crystal, space group, system, functional, remark, result
AlSiP, R3m, -, r²SCAN, -, elastic constant C33 198.5 GPa; elastic constant C44 45.94 GPa; Poisson's ratio (Hill average) 0.245; Vickers hardness (empirical estimate) 8.446 GPa; longitudinal speed of sound in a polycrystal 8.437 km/s; transverse speed of sound in a polycrystal 4.902 km/s
Ca2PtO4, Cmmm, -, LDA, doubtful, hole mass (harmonic mean over directions) 1.658 m_e
Mg3ZnS3Te, R3m, -, HSE, -, density 3.085 g/cm³; mean distance to the nearest neighbour 2.455 Å; lattice constant a 8.185 Å; lattice constant c 10.08 Å; mean distance from the Mg site to its 4 nearest neighbours 2.534 Å
PdCu6Zn, P4/mmm, -, r²SCAN, -, density of states within about 0.2 eV of the Fermi level 0.291 states/eV per atom
HfSnTe4, I-4, -, LMBJ, -, theoretical band gap 0.59 eV
Sr2SeTe, P4/mmm, -, r²SCAN, -, density 4.594 g/cm³; mean distance to the nearest neighbour 3.255 Å; lattice constant a 4.604 Å; lattice constant c 6.511 Å; shortest distance from Sr to another atom 3.255 Å
CsClF6, R-3, "+1.6% biaxial strain in the (0001) plane, other dimensions held", r²SCAN, -, static dielectric constant 8.9
FeGa, Pm-3m, -, r2SCAN+SOC, -, "density of states within about 0.2 eV of the Fermi level 0.999 states/eV per atom; largest spin moment on one atom 2.424 μB; largest orbital moment on one atom, in size 0.079 μB"
Cu2ZnI4, I-42m, +2% uniaxial strain along [100], r²SCAN, -, volume 31.6 Å³ per atom
CdHfSb, P4/nmm, -, PET-OMat-S (machine-learned potential), -, elastic constant C44 32.15 GPa; Poisson's ratio (Hill average) 0.314; longitudinal speed of sound in a polycrystal 3.361 km/s; transverse speed of sound in a polycrystal 1.751 km/s; elastic Debye temperature 202.2 K
SrAgO2, P4/mmm, -, LDA, without LO-TO splitting, highest zone-center phonon 596 cm⁻¹
In4C2SSe, I-4, -, r²SCAN, -, formation energy 0.01 eV per atom
AuPd3, I4/mmm, -, GGA-PBEsol, -, "density of states within about 0.2 eV of the Fermi level 1.607 states/eV per atom; mean Fermi velocity 2.475 10⁵ m/s; Drude plasma energy (mean over directions) 5.319 eV; Drude plasma energy (in the basal plane) 5.536 eV; Drude plasma energy (along c) 4.856 eV; resistivity times mean free path, ρλ (mean over directions) 7.411 10⁻¹⁶ Ω m²"
NaInS2, P3m1, -, WC, -, theoretical smallest direct gap 1.768 eV
MgCd3SeTe3, P3m1, "+1.5% uniaxial strain along [11-20], other dimensions held", HSE, -, theoretical band gap 1.36 eV
CaBe2PAs, I4mm, on the lattice of SrBe2PAs, PBEsol+D3(BJ), -, theoretical smallest direct gap 0.651 eV